formula  symmetry  theory  reflectance (450 nm) [%]  reflectance (550 nm) [%]  reflectance (633 nm) [%]  reflectance (650 nm) [%]
orthorhombic LaY2Mg3Ir2Pd  Amm2  r²SCAN  56  54  58  58